Computed values

| Crystal | Symmetry | Case | Method | Remark | Result |
|---|---|---|---|---|---|
| Ta2GeC | P63/mmc | - | MACE-MPA-0 (machine-learned potential) | - | Hill shear modulus 105.7 GPa; isotropic Young's modulus in the Voigt–Reuss–Hill (VRH) scheme 274.8 GPa; elastic stiffness c11 362.8 GPa; elastic stiffness c12 156.3 GPa; elastic stiffness c13 180.7 GPa; elastic stiffness c33 301.8 GPa |
| orthorhombic Hf1 N4 Nb1 Ta2 | #25 | - | DFT-PBEsol | - | bulk modulus B_0 323 GPa |
| rhombohedral Br6 K2 La1 Rb1 | #146 | under biaxial strain of -0.5% in the (0001) plane | WC | - | mean atomic volume 40.0 Å^3/atom |
| monoclinic As1 Br3 Sb2 Sr6 | #12 | - | optB88-vdW | - | electron band mass 0.23 m_e |
| tetragonal Ir1 Ta1 V2 | #131 | - | DFT-r2SCAN | - | density 13.34 g/cc; mean NN distance 2.508 angstrom; a-axis lattice constant 4.857 angstrom; lattice constant c 5.014 angstrom; average distance from the V site to its 14 nearest neighbors 2.854 angstrom |
| tetragonal Ca1 Ir1 Ru1 Sn2 | #119 | - | PET-OMAD-S (machine-learned potential) | - | elastic stiffness c44 22.30 GPa; polycrystalline Poisson's ratio ν (Hill average) 0.364; isotropic aggregate V_P 3.925 km/s; polycrystalline transverse sound velocity 1.816 km/s; elastic-constant Debye temperature T_D 219.4 K |
| monoclinic Au1 S2 Y1 | #10 | - | HISS | - | theoretical E_g 2.21 eV |
| RbLi2CuS2 | I4/mmm | - | DFT-r2SCAN | without LO-TO splitting | top zone-centre optical mode 432 cm⁻¹ |